| crystal | symmetry | method | result | experimental value |
|---|---|---|---|---|
| CuSn2P2 | R-3m | rev-vdW-DF2 | cell volume per atom 20.2 Å3/atom | - |
| MnCuTlS2 | Cc, No. 9 | DFT (r2SCAN) | density 6.30 g/cc; crystal binding energy relative to isolated atoms 3.65 eV per atom | - |
| SnGa2BeAs4 | I-4, No. 82 | DFT (r2SCAN) | density 5.22 g/cc; formation energy ΔEcp relative to the most competing phases 2 meV atom⁻¹; crystal binding energy relative to isolated atoms 3.38 eV per atom | - |
| Na5Cu2Ni3O10 | C2/m | r2SCAN+U | ΔEf -1.28 eV per atom | - |
| RbFeS2O8 | C2/m, No. 12 | DFT (r2SCAN) | cell volume per atom 15.5 Å3/atom | - |
| KIO3 | R3c, No. 161 | DFT (r2SCAN) | density 4.00 g/cc; formation energy ΔEcp relative to the most competing phases -93 meV atom⁻¹; crystal binding energy relative to isolated atoms 3.12 eV per atom | KIO3 (monoclinic): density = 3.89 g/cm³ (298 K) |
| TaRhHg2O6 | R-3, No. 148 | DD-r2SCANH with spin-orbit coupling | theoretical VBM–CBM gap 1.71 eV | - |
| CoW3B | Cmcm, No. 63 | DFT (r2SCAN) | cell volume per atom 13.1 Å3/atom | - |